Crystal  Symmetry  Case  Theory  Result  experimental value
Li5Mg3MoO8F  P31m  -  r2SCAN  V/N 9.0 Å³ per atom  -
IrSiAs  Pmn2_1  -  r2SCAN  calculated band-gap energy 0.00 eV  -
MgCuZn  P6_3/mmc  -  r2SCAN  calculated density 5.64 g/cm^3; cohesion energy 2.46 eV per atom; DOS at the Fermi level 0.268 per eV per atom  -
PdPtBe  Cmcm  -  r2SCAN  formation energy per atom -0.51 eV per atom  -
Pb2CuMoO6  P-1  -  r2SCAN  formation energy per atom -1.53 eV per atom  -
lanthanum dialuminide  P6/mmm  -  r2SCAN  calculated density 4.15 g/cm^3; cohesion energy 4.22 eV per atom; DOS at the Fermi level 0.52 per eV per atom  LaAl2 (Fd-3m): density = 4.74 g/cm³ (X-ray density)
CsKFe2S4  P2/c  -  r2SCAN  formation energy per atom -1.06 eV per atom  -
KAu2CrF6  P-31m  -  r2SCAN+U  calculated density 4.80 g/cm^3; signed distance to the hull of all other phases (positive above) 321 meV atom⁻¹  -
Zr3Al3C5  P-6m2  -  PBEsol, from the elastic constants  compressional wave speed in the polycrystal 8.88 km/s; S-wave velocity V_S of the polycrystalline aggregate 5.46 km/s; Θ_D (elastic) 782 K  -
AgV2O5  C2/m  -  r2SCAN  net magnetic moment μ 0.12 μ_B/atom  -
rhombohedral BiAlO3  -  -  rev-vdW-DF2  V/N 11.2 Å³ per atom  -
ZrCoB4  Cmmm  -  r2SCAN  formation energy per atom -0.64 eV per atom  -
CuFeCl4  C2/c  element: Cu  PBEsol+U+V (U and V by linear response)  largest atomic magnetic moment from PBEsol+U+V 3.59 μ_B  -
ThFeAl  I4_1md  -  r2SCAN  V/N 22.0 Å³ per atom  -
BaCaAuBi  P4/nmm  -  r2SCAN  calculated density 7.73 g/cm^3; signed distance to the hull of all other phases (positive above) 44 meV atom⁻¹; cohesion energy 3.43 eV per atom  -
Sr5Sn2As6  Pbam  -  r2SCANh  formation energy per atom -1.10 eV per atom  -
Cs2HgTcBr6  Fm-3m  -  r2SCAN  V/N 37.4 Å³ per atom  -
nickel dichloride  Fd-3m  -  PBE  calculated density 3.47 g/cm^3; signed distance to the hull of all other phases (positive above) 11 meV atom⁻¹; cohesion energy 3.20 eV per atom  NiCl2 (R-3m): density = 3.55 g/cm³, cohesive energy = 3.33 eV per atom
EuO2H  R-3m  -  PBE  net magnetic moment μ 1.50 μ_B/atom  -
SrAl2O(BO3)2  R32  -  r2SCAN+rVV10  formation energy per atom -3.08 eV per atom  -
CsAg3Se2  C2/m  -  r2SCAN+rVV10  calculated density 6.65 g/cm^3; signed distance to the hull of all other phases (positive above) -20 meV atom⁻¹; cohesion energy 3.15 eV per atom  -
Ba2CdAs2  I4/mmm  -  r2SCAN  net magnetic moment μ 0.00 μ_B/atom  -
lithium orthogermanate  C2  -  HSE06  calculated band-gap energy 6.09 eV  -
Ba2AuN  P-3m1  -  r2SCAN+rVV10  formation energy per atom -0.69 eV per atom  -
CaHg2  I4/mmm  -  the RPA on formation and cohesion (on PBEsol's orbitals)  compound formation energy from RPA total energies -0.48 eV per atom; E_coh (RPA) 1.21 eV per atom  CaHg2 (phase not stated): formation enthalpy = -169 kJ/mol (298 K, Knudsen effusion mass spectrometry)
NaLa2OsO6  P21/c  -  a test of r2SCAN's magnetic order (no splitting calculated)  HSE06-calculated average altermagnetic (AM) splitting of opposite-spin bands 0.000 eV  -
double perovskite La2NiTiO6  -  -  r2SCAN  net magnetic moment μ 0.00 μ_B/atom  -
Mn2TaAs2F3  C2  -  r2SCAN+rVV10  largest atomic magnetic moment 3.80 μ_B; μ_0M_s 0.00 T; ferromagnetic stabilization energy relative to the lowest competing magnetic order -82 meV per magnetic atom  -
CaPdZn  Pnma  -  r2SCAN  calculated density 5.88 g/cm^3; signed distance to the hull of all other phases (positive above) -16 meV atom⁻¹; cohesion energy 3.20 eV per atom; DOS at the Fermi level 0.35 per eV per atom  -
Mg2MnPCl3  P3m1  -  r2SCAN+rVV10  calculated density 2.75 g/cm^3; signed distance to the hull of all other phases (positive above) 47 meV atom⁻¹; cohesion energy 3.70 eV per atom  -
LaAsTe  Pnma  -  r2SCAN with spin-orbit coupling  r2SCAN spin splitting at the valence band maximum 0.000 meV; r2SCAN Rashba coefficient α_R at the valence band maximum 0.00 eV Å; r²SCAN spin-splitting energy ΔE at the CBM 0.000 meV; r²SCAN conduction-band-edge Rashba constant 0.00 eV Å; valence-band-edge valley splitting calculated with r²SCAN 0.000 meV  -
CaIrSiO5  C2/c  -  r2SCAN  V/N 11.6 Å³ per atom  -